[TASK on r2SCAN+rVV10 geometries] polar Pca2_1 Hf₀.₅Zr₀.₅O₂(001) slab between the (110) faces of two molybdenum electrodes shorted together, film 8 cation planes thick, ordered alloying, bcc Mo at the film's in-plane lattice constant, sharp monodomain, cubic fluorite reference for P, Ta monolayer substituting the top electrode's film-side first plane, polarization pointing from the bottom interface toward the top (remark: not checked against measurements): top-interface electron Schottky barrier shift with respect to the unmodified interface = -0.33 eV